With r2SCAN meta-GGA, we obtain for Ti5MoSb2 (P-4m2) a largest site-resolved magnetic moment of 0.57 μB, a μ_0M_s of 0.32 T, an absolute value of the spin polarization at E$_{F}$ of 47 % and an energy gain of the FM state over the most stable alternative spin configuration of 11 meV per magnetic atom.